Computed values

With r2SCAN shifted to the HSE06 gap, we obtain for Ag9GaS6 in P1 a refractive index at long wavelengths of 2.92, an electronic permittivity of 8.53, a refractive index at 589 nm of 3.05, a birefringence at long wavelengths of 0.077, a birefringence at 589 nm of 0.132 and an onset of direct absorption at 1 per μm of 0.98 eV.
With r2SCAN shifted to the HSE06 gap, we obtain for ClO3SeTb in #62 a refractive index at long wavelengths of 1.79, an electronic permittivity of 3.19, a refractive index at 589 nm of 1.81, a birefringence at long wavelengths of 0.094, a birefringence at 589 nm of 0.102 and a Abbe number of 41.
With r2SCAN+rVV10 shifted to the HSE06 gap, we obtain for C10H16Cl6 in #15 a refractive index at long wavelengths of 1.66, an electronic permittivity of 2.76, a refractive index at 589 nm of 1.68, a birefringence at long wavelengths of 0.100, a birefringence at 589 nm of 0.106 and a Abbe number of 59.
With r2SCAN+rVV10 shifted to the HSE06 gap, we obtain for C10H13NO3 in P-1 a refractive index at long wavelengths of 1.76, an electronic permittivity of 3.09, a refractive index at 589 nm of 1.83, a birefringence at long wavelengths of 0.432, a birefringence at 589 nm of 0.560 and a Abbe number of 11.